* Al(CH$_{3}$CH(CH$_{2}$)CH$_{3}$)(CH$_{3}$)(ad) dissociation to Al(CH$_{3}$)(ad) + CH$_{3}$CH(CH$_{2}$)CH$_{3}$(ad) over Al$_{3}$Ta(110) (Al termination): harmonic transition-state theory on optB88-vdW//rev-vdW-DF2 (remark: the same calculation in rev-vdW-DF2 missed its lab check on barriers; no saddle was found on the path) log10 k$_{f}$(200 °C) in s⁻¹ 12.0, log10 k$_{f}$(300 °C) in s⁻¹ 12.5, log10 k$_{f}$(400 °C) in s⁻¹ 12.9, log10 of the backward rate constant in site⁻¹ s⁻¹ at 300 °C and unit coverages 13.1
* gas-phase reaction [SbBr3]2 → 2 SbBr3: PBE0-D3(BJ) (remark: not checked against measurements; the dimer is a loose pair) ΔH$_{diss}$(298 K) 31.1 kJ mol⁻¹, entropy change of the reaction at 298 K and 1 bar 159 J/(mol K)
* gaseous As(tBu)Cl2, name: (tert-butyl)dichloroarsine: ωB97M-V//ωB97X-D3(BJ) energy of the relaxed cation relative to the cation at the neutral geometry -0.49 eV
* amorphous Al$_{2}$O$_{3}$ surface bearing 7.2 OH groups per nm², reaction Mo(CO)6 → Mo(CO)5* + CO at a full inhibitor layer of acetic acid (bound by AcOH + OH* → C2H3O2* + H2O; 5.4 per nm²), 1.11 nm² supercell: optB88-vdW//r2SCAN+rVV10 (remark: not checked against measurements; a surface atom is drawn up, over an unknown barrier; an unconfirmed saddle; one patch of a glass that a learned potential made; the reference layer relaxed to a lower form; the slab has a lower form) transition-state energy referenced to the reactants at infinite separation 1.94 eV, activation energy E$_{a}$ referenced to the adsorbed state 2.63 eV
* interstitial carbon near the interfaces of SiO$_{2}$ on the polar basal faces of 4H-SiC, 0.9 Å into the amorphous SiO2 from interface 1, the Si face, (0001), of 4H-SiC against SiO2, bonded to 1 C + 1 O + 1 Si at charge +2, bonded to 1 C + 2 Si at charge -2: HSE06 (remark: one site in one model; the defect moves or rebonds away from this site; this method missed its lab check; includes rebonding) vertical +1 → 0 trap level referenced to the VBM of 4H-SiC 2.34 eV, E$_{relax}$ after vertical transition (+1 → 0) 0.73 eV, offset ΔQ of the potential energy minima in the configuration coordinate diagram, +1/0 8.6 amu^½ Å
* SiF$_{3}$I* → SiF$_{2}$I* + F* step on the Si-terminated IrSi(011) slab (axes b < a < c): r2SCAN+rVV10//rev-vdW-DF2 (remark: not checked against measurements) reaction energy with each species adsorbed separately -1.81 eV
* Zr-site Rh in amorphous Zr$_{41}$Si$_{11}$N$_{48}$, mean value over the sites sampled: RPBE on r2SCAN geometries (remark: not checked against measurements; a learned potential made the glass) E$_{sub}$ with μ_Rh and μ_Zr set to the bulk elements 2.60 eV
* HfCp(NMe2)3 adsorbed on bare Rh(111), molecularly adsorbed at 1.01 per nm²: rev-vdW-DF2 (remark: the same calculation in r2SCAN+rVV10 missed its lab check) energy of adsorption, negative when adsorption is favorable -2.80 eV